compound; symmetry; case; functional; result; lab value
Pr3Al3V2O12; Ia-3d; -; HSE06; formation energy per atom -3.22 eV atom⁻¹; -
Al3Fe5; Cmmm; -; r2SCAN; total magnetic moment per atom 1.55 μB per atom; -
metallic silver (Ag); Im-3m; -; r2SCAN; formation energy per atom 0.03 eV atom⁻¹; -
La2Pt; Pnma; (301) surface; r2SCAN; specific surface energy 0.76 J m-2; -
WB2; R-3m; -; r2SCAN; "volumetric mass density 12.47 g/cc; E_coh 7.11 eV atom⁻¹; density of states at the Fermi level 0.308 per eV per atom"; WB2 (hexagonal): density 12.75 g/cm³
NaYMnO4; Pbcm; -; r2SCAN; "shear modulus G 63 GPa; Young modulus 161 GPa"; -
NiSrO2; P212121; -; r2SCAN; "volumetric mass density 5.17 g/cc; decomposition energy (negative if stable) 18 meV atom⁻¹; E_coh 5.10 eV atom⁻¹"; -
Sn4Fe; P4/mmm; -; r2SCAN; "maximum on-site magnetic moment 2.73 Bohr magnetons; saturation magnetisation μ_0M_s 0.00 T; modulus of the electron spin polarization P(EF) 0.00 %; energy by which FM order is favored over the best competing order -121 meV per magnetic atom"; -
Cu3HgTeI3; R3m; -; r2SCAN; bulk modulus 37 GPa; -
ordered GeTe0.25Se0.75; R-3m; elements: metals; r2SCAN+rVV10; energy cost of the most favourable interchange of two atoms of different species 1.64 eV; -
CsAl2SbTe2; P-4m2; (001) surface; HSE06, as a correction to r2SCAN+rVV10; "HSE06 ionisation potential (IP) 2.03 eV; HSE06 electron affinity of the most stable surface 0.29 eV"; -
ordered In0.75Al0.25N; I-42m; -; r2SCAN+rVV10; total magnetic moment per atom 0.00 μB per atom; -